KTe (potassium telluride) (No. 55) by r2SCAN meta-GGA => computed direct band gap 1.110 eV
SrGa2O4 (Pnma) by r2SCAN+D3(BJ)-ATM => lowest optical phonon frequency at Γ (imaginary shown as negative) 87.37 cm^-1, orientationally averaged electronic relative permittivity ε$_r$,∞ 4.035, static refractive index n(0) averaged over directions 2.009
CaMo$_2$O$_4$ (calcium molybdenum oxide) (No. 141), +2.4% uniaxial deformation along [100] by DFT (PBEsol) (remark: without LO-TO splitting) => highest optical phonon frequency at Γ 588 cm^-1
cubic K$_2$SiH$_6$ by DFT (PBEsol) => ΔH$_f$ -0.2 eV per atom
wolframite-type MoMgO$_4$, pressurized to 2 GPa by r2SCAN meta-GGA (remark: without LO-TO splitting) => highest optical phonon frequency at Γ 911 cm^-1
La$_2$PtSi$_3$ (lanthanum platinum silicide) (No. 5) by r2SCAN meta-GGA => a 6.032 Å, b 14.41 Å, c lattice constant 4.210 Å, density ρ 7.058 g/cm3, mean nearest-neighbor separation 2.658 Å, average distance from Pt to its 3 nearest neighbors 2.441 Å
MgAg2SiSe4 (I-42m) by HISS => volume 25 Å³ per atom
Ba$_2$GaBiO$_6$ (barium gallium bismuth oxide) (No. 225) by vdW-DF2 (remark: without LO-TO splitting) => highest optical phonon frequency at Γ 567 cm^-1